DFT results

According to r²SCAN, monoclinic AgCuP2O6 (C2/c, no. 15) has a calculated band gap of 1.9 eV.
At the HSE level, Na4Er3TmSe8 (R-3m) (remark: 4f levels left out) shows a calculated band gap of 2.7 eV.
According to HSE, orthorhombic CuMo3O10·H2O (Pnma, no. 62) has a calculated band gap of 3.6 eV.
At the HSE level, monoclinic ordered RuSb1.5P0.5 (Pm, no. 6) shows a calculated band gap of 0.4 eV.